Calculated properties

the aqueous cleavage of the Ga-O bond of Ga(OH)2(H2O)-OSi(OH)3 (a cluster model of a silicate of Ga) by water, 3 further explicit waters, in pure water, hydrolysis by B3LYP-D4/C-PCM (remark: this method missed its lab check; rough, as its top isn't a saddle; the metal has fewer neighbors than in many solids, so may react far more easily than its film; the metal may hold too few waters; ωB97M-V's barriers on metals are below measured ones; forms with a further bridge, which can be much lower, were left out) → Gibbs energy rise at 25 °C (between the two points that set ωB97M-V's barrier) 39.3 kJ/mol
a-InGaZnO4 (cooling rate 3 K/ps), O atom (bonded to 4 In at 2.16 to 2.40 Å), sample 3, generated by quenching, no defect introduced by LAK on r²SCAN geometries (remark: such values missed their lab check; a learned potential made the glass) → quadrupole coupling C_Q of ¹⁷O 1.16 MHz
interstitial B at the Σ5 (310)[001] symmetric tilt grain boundary in θ-CuAl2, 0.91 nm² per solute atom by GGA-PBEsol (remark: not checked against measurements) → Rice-Wang change in the work of separation per solute atom (negative if embrittling) (solute at its most stable site on either fracture surface) -0.16 eV
AlN (space group P63mc), ordered alloy with Ga on 1 of 6 Al sites, wurtzite structure, neutral Al5GaN6 cell of symmetry P31m, in tension along [0001], other stresses relaxed by RPBE → true tensile stress (at 1% tensile strain) 3.22 GPa, true tensile stress (at 2.5% tensile strain) 8.09 GPa, true tensile stress (at 5% tensile strain) 16.0 GPa, true tensile stress (at 7.5% tensile strain) 23.2 GPa, true tensile stress (at 10% tensile strain) 29.1 GPa, true tensile stress (at 12.5% tensile strain) 33.0 GPa